Computed values

A15 Nb3Rh | HSE06 (remark: doubtful: it includes the strain energy of another functional's geometry) | ΔH_f: -0.41 eV/atom
elpasolite K2LiAlH6 | LDA | static dielectric constant ε_0: 8.5